{"formula": "ScHf3Zn8", "sg": "#156", "case": "neutral Sc on the Hf site (next to 3 Hf, 1 Sc and 12 Zn), 36-site supercell", "xc": "r2SCAN meta-GGA", "density of states within about 0.4 eV of the Fermi level [states/eV per atom]": 0.793}
{"formula": "SrIrZn2", "sg": "#194", "case": "Au-for-Zn substitution, 1/16 substitution", "xc": "DFT-LDA", "density of states within about 0.4 eV of the Fermi level [states/eV per atom]": 0.491}
{"formula": "Be2Zr", "sg": "#191", "case": "(10-11) face, slab thickness = 9.2 Å", "xc": "HSE06 hybrid DFT", "remark": "doubtful: it includes the strain energy of another functional's geometry", "surface energy [J/m2]": 1.91}
{"formula": "orthorhombic perovskite ScAlO3", "case": "Se-for-O substitution (site 2 of 2), 1/24 substitution", "xc": "PBEsol+D3(BJ)-ATM", "substitution energy [eV]": 7.41}
{"formula": "Ti5VC3N3", "sg": "#6", "xc": "HSEsol", "density of states within about 0.4 eV of the Fermi level [states/eV per atom]": 0.292}
{"formula": "epsilon-FeSi", "case": "Ni-for-Si substitution, 1/16 substitution", "xc": "MACE-MPA-0 (machine-learned potential)", "substitution energy [eV]": 1.65}
{"formula": "Cs2TlSb", "sg": "#44", "case": "(1 0 0) face, slab thickness = 9.2 Å", "xc": "r2SCAN+D3(BJ)-ATM+SOC", "electron affinity [eV]": 1.08}
{"formula": "HoCuPb", "sg": "P63mc", "case": "(11-20) surface, 4.6 Å film", "xc": "MACE-MPA-0 (machine-learned potential)", "surface energy [J/m2]": 0.94}
{"formula": "Na2IrF6", "sg": "P-31m", "case": "neutral Ir interstitial, 27-atom cell", "xc": "HSE06 hybrid DFT", "calculated widest gap near the Fermi level [eV]": 3.363, "calculated gap between filled and empty levels [eV]": 3.363, "net spin moment of the cell [μB]": 0.000, "largest spin moment on one atom [μB]": 0.000}
{"formula": "AgCu3Au4Sn4", "sg": "C2/m", "xc": "DFT (PBEsol)", "density of states within about 0.4 eV of the Fermi level [states/eV per atom]": 0.306}
{"formula": "LiAg3Cl4", "sg": "#121", "xc": "r2SCAN0", "calculated band gap [eV]": 4.34}
{"formula": "ZrNi2Ge3", "sg": "I4/mmm", "xc": "DFT (PBEsol)", "calculated band gap [eV]": 0.00}
{"formula": "ScZr2Zn5", "sg": "I4/mmm", "xc": "DFT-LDA", "calculated band gap [eV]": 0.00}
{"formula": "Hf2Pt8AlNi5", "sg": "#8", "case": "mid pair", "xc": "r2SCAN+rVV10", "density of states within about 0.4 eV of the Fermi level [states/eV per atom]": 0.650, "spin polarisation near the Fermi level [%]": -38.88, "net spin moment of the cell [μB]": 8.841, "largest spin moment on one atom [μB]": 0.990}
{"formula": "Ti2TaMoCo12", "sg": "Fmm2", "xc": "r2SCAN meta-GGA", "remark": "doubtful", "mean distance from Ta to its 12 nearest neighbours [Å]": 2.610}
{"formula": "FeF2", "case": "(001) film, about 10 Å thick, with H for the outermost F", "xc": "HSE12s", "largest spin moment on one atom [μB]": 3.694}